{"formula": "cubic perovskite lead zirconate", "xc": "r2SCAN", "electron effective mass [m₀]": 0.30}
{"formula": "C9H8N3O5SV", "sg": "P2_1/m", "xc": "r2SCAN+rVV10", "electron effective mass [m₀]": 2.30}
{"formula": "Ba3Ta2Se9", "sg": "P2_1/c", "xc": "r2SCAN+rVV10", "electron effective mass [m₀]": 1.20}
{"formula": "Hg2CdSeS2", "sg": "Cmc2_1", "xc": "r2SCAN+rVV10", "electron effective mass [m₀]": 0.05}
{"formula": "C16H32N8O4PtS4", "sg": "P-1", "xc": "r2SCAN+rVV10", "electron effective mass [m₀]": 14.00}
{"formula": "KSrAsO4", "sg": "P2_12_12_1", "xc": "r2SCAN", "electron effective mass [m₀]": 0.47}
{"formula": "CdAt2", "sg": "P-3m1", "xc": "r2SCAN+rVV10", "electron effective mass [m₀]": 0.14}
{"formula": "Rb3Cu3As2", "sg": "R-3m", "xc": "r2SCAN+rVV10", "electron effective mass [m₀]": 0.44}